Simulation summary

compound; space group; case; functional; remark; electron effective mass [m₀]
TiSi3C4; P-4m2, tetragonal; biaxial ε∥ = -2%, (001) plane; LDA; doubtful; 0.74